Simulation summary

| Crystal | Symmetry | Case | Functional | Mean density of states in a window of roughly ±0.4 eV centred on EF [states/eV per atom] |
|---|---|---|---|---|
| C11b niobium disilicide | I4/mmm, #139 | neutral Si_Nb, 27-atom cell | WC | 0.360 |
| Si4C3Ge | Amm2 | P substituting for Ge, 1 in 4 | GGA-PBEsol | 0.140 |